First-principles data

[vdW-DF-C09] PtSeTe (#156), neutral Te vacancy (VTe), 27-atom supercell, elemental reference states (remark: doubtful: it includes the strain energy of another functional's geometry): formation enthalpy = 2.54 eV
[r²SCAN] GeSSe (#164), neutral S-on-Ge antisite defect (SGe) (next to 6 Se), 54-atom supercell, elemental reference states (remark: doubtful: it includes the strain energy of another functional's geometry): formation enthalpy = 1.42 eV
[r²SCAN] Al₂C₄Ta₃Zr₃ (#164), neutral Al vacancy (VAl), 36-atom supercell, elemental reference states: formation enthalpy = 3.53 eV
[GGA-PBEsol] AlGa₅P₆ (#156), neutral P vacancy (VP) (site 5 of 6), 48-atom supercell, elemental reference states (remark: doubtful: it includes the strain energy of another functional's geometry): formation enthalpy = 3.18 eV